Simulation summary

We ran r2SCAN with HSE06 band edges on a F_i center in HfZrO4 in #4 (an ordered alloy) (remark: a lower state may be missing; the guest may have taken a host atom's site; the carriers may be the host's own; a charge may not be stable; a further charge may be stable) and found that its highest stable charge state is 2 e.
We ran HSE06 on r2SCAN geometries on a Zn atom (bonded to 4 O; 4.00 Å from the defect) at interstitial H (charge +1; as a hydroxyl; nearest metals Zn at 2.5 Å, In at 2.7 Å, Zn at 2.7 Å, In at 2.8 Å and Ga at 3.1 Å) in In-Ga-Zn oxide (amorphous, 2:3:1 metal atomic ratio) (remark: such values missed their lab check; a learned potential made the glass; includes a lasting rearrangement of the glass) and found that its ⁶⁷Zn NQCC (C_Q) is 21.1 MHz.
We ran RPBE//rev-vdW-DF2 on Rh(acac)(cod) adsorbed on Rh(111) precovered with 4.5 C2H5 per nm² (1.57 nm² cell, acac: acetylacetonate, cod: 1,5-cyclooctadiene) (remark: the same calculation in rev-vdW-DF2 missed its lab check on clean surfaces; it binds differently on the clean surface) and found that its adsorption energy relative to that on the clean surface (positive = destabilized) is 0.83 eV.
When the exchange reaction W(CH3)6(g) + SiH2Cl2(g) → W(CH3)5Cl(g) + SiH2ClCH3(g) is calculated with PBE0-D3(BJ)//ωB97X-D3(BJ) (remark: not checked against measurements), the enthalpy of reaction at 298 K is -70.2 kJ/mol.
When perovskite SrZrO3:Sc,Ta (1 Sc_Zr + 1 Ta_Zr per 8 f.u.) (lowest arrangement found, stress-free, space group P-1, pseudocubic axes a ≤ b ≤ c) is calculated with DFT (LDA) (remark: the same calculation in r2SCAN+rVV10 missed its lab check), the soft-mode frequency along the a axis is 126 cm^-1, the b-axis soft-mode frequency is 156 cm^-1, the soft TO mode frequency for E ∥ c is 161 cm^-1, the ratio of the soft-mode dielectric strength to the ionic permittivity along a is 0.13, the fractional soft-mode contribution to ε_ion along b is 0.15 and the c-axis soft-mode contribution normalized to the c-axis ionic dielectric constant is 0.20.
We ran DD-r2SCAN on the Vac_Ge-As_Ge associate in Ge (net spin 0 μB at charge -1 and 1 μB at charge -2) (remark: the spin is unsure; depends on the cell's size; such values missed their lab check) and found that its vertical optical emission energy, conduction band to defect, charge -1 before capture is 0.31 eV, its E_abs for electron photoemission to the conduction band from q = -2 (vertical) is 0.37 eV, its Eem for hole capture at q = -2 (vertical, if radiative) is 0.34 eV and its vertical photoionisation energy for hole release from charge state -1 is 0.40 eV.
We ran LAK on r2SCAN geometries on an O atom (bonded to 1 Ga and 3 Zn; 3.00 Å from the defect) at an O vacancy (charge 0; the missing O was bonded to 2 In and 1 Ga; nearest metals In at 1.6 Å, Ga at 1.7 Å, In at 2.4 Å, Zn at 3.3 Å and In at 3.6 Å) in In-Ga-Zn oxide (amorphous, 5:1:6 metal atomic ratio) (remark: such values missed their lab check; a learned potential made the glass; it may ionize in a larger cell; the sign means little, as η is near 1) and found that its ¹⁷O quadrupolar coupling constant C_Q is -2.47 MHz.
We ran DFT (r2SCAN) on B on Ga's site next to In on Ga's site in wurtzite GaN in P63mc (charge 0, C1 symmetry, local vibrational mode: the 2nd highest of 7 found about its light atoms) (remark: the defect has a further local mode, which wasn't calculated; may lie within the host's longitudinal optical band) and found that its ¹¹B→¹⁰B isotope shift of the harmonic frequency for the defect's B atom is 13.9 cm^-1.
When an O atom (neighbours Ga at 1.81 Å (which has 4 O), Zn at 1.89 Å (4 O), Zn at 1.90 Å (4 O)) in amorphous gallium zinc oxide with an atomic Ga:Zn ratio of 1:1 (defect-free, quenched sample 3, 1 eV broadening, energy scale calibrated to ZnO's measured peak) is calculated with r2SCAN with a full core hole (remark: not checked against measurements; a learned potential made the glass), the O K-edge absorption cross section at the 1st of 2 peaks is 1.10 Mb and the cross section at the 2nd of 2 maxima in the O K-edge NEXAFS is 0.67 Mb.
We ran DFT (r2SCAN) on indium substituting for silicon with added hydrogen close to the interface between Si4O5N2 and Si(001) (3.4 Å into the Si from interface 1) (remark: one site in one model; not checked against measurements) and found that its Eb vs. free H atom (EF = EV of Si, positive if bound) is 2.55 eV, its binding energy Eb with respect to a free H atom (EF at Si mid-gap, Eb > 0 if bound) is 2.17 eV and its binding energy referenced to a single H atom in vacuum (n-type limit with EF at the Si CBM, positive for exothermic binding) is 1.79 eV.
We ran PBE0-D3(BJ) on a saddle from the learned potential OrbMol-v2 on the gas-phase oxidative addition Pt(CH3)2(CO) + HI → PtH(CH3)2I(CO) (remark: not checked against measurements; DFT didn't confirm this saddle) and found that its electronic energy of the transition state for step 2 of 2 on the singlet pathway relative to the separated reactants is -71.7 kJ/mol.
We ran DFT (r2SCAN) on an In atom (bonded to 5 O; 3.63 Å from the defect) at interstitial H (charge +1; as a hydroxyl; nearest metals In at 2.5 Å, Zn at 2.5 Å, Zn at 2.5 Å, Ga at 2.8 Å and Zn at 3.1 Å) in InGaZnO4 in the amorphous phase (remark: not checked against measurements; a learned potential made the glass; without the cell's charged background, about 0.2 eV higher per unit of positive charge; with the core hole its sign may differ) and found that its initial-state chemical shift of the In 1s binding energy from its mean in the defect-free film is 0.35 eV and its defect-induced initial-state shift in the In 1s binding energy of the same atom is 0.09 eV.
When a Ga atom (with a share of the trapped electrons; neighbours O at 1.86, 1.98 and 1.99 Å; nearest metal Zn at 2.36 Å; 3.17 Å from the defect) at interstitial H (charge -1; as a hydroxyl; nearest metals Zn at 2.2 Å, Ga at 2.2 Å, In at 2.7 Å, Zn at 2.8 Å and Ga at 3.1 Å) in In-Ga-Zn oxide (amorphous, 1:2:1 metal atomic ratio) is calculated with DFT (r2SCAN) (remark: such values missed their lab check; a learned potential made the glass; metals trap two of the electrons, and in HSE06 such forms are almost never as stable as charge +1), the C_Q (e²qQ/h) of ⁷¹Ga is -27.4 MHz and the quadrupole asymmetry parameter η is 0.77.
When an O atom (bonded to 2 In and 2 Zn; 3.47 Å from the defect) at an O vacancy holding two H (charge 0; as two H on metals; the missing O was bonded to 3 In; nearest metals In at 1.9 Å, In at 2.1 Å, In at 2.3 Å, In at 3.1 Å and Ga at 3.4 Å) in In-Ga-Zn oxide (amorphous, 2:1:1 metal atomic ratio) is calculated with DFT (r2SCAN) (remark: such values missed their lab check; a learned potential made the glass), the ¹⁷O quadrupolar coupling constant C_Q is -0.92 MHz and the quadrupole asymmetry parameter η is 0.65.
When the Pt_Si-Bi_Si associate in Si (charge 0, spin 1/2, about Cs symmetry, nucleus: Si with 3 Si at 2.34 Å and 1 Bi at 2.63 Å, 4.43 Å from the atom with the most spin) is calculated with hybrid DFT (HSE06) (remark: the ground state is unsure; the isotropic part lacks core polarization), the ²⁹Si isotropic hyperfine coupling constant is -15.9 MHz and the axial spin-dipolar term b of the ²⁹Si A-tensor (A∥ = a_iso + 2b) is -7.34 MHz.
When polar orthorhombic (Pca21) HfO2 with Sr on 6.25% of the cation sites and compensating vacancies on 3.12% of the O sites (clamped to the polar phase's (111) plane at 0% biaxial strain, in its own lowest orientation, one quasi-random Hf30Sr2O62 cell) is calculated with DFT (LDA) (remark: not checked against measurements), the ΔE vs. polar Pca21 film is 0.0 meV per formula unit.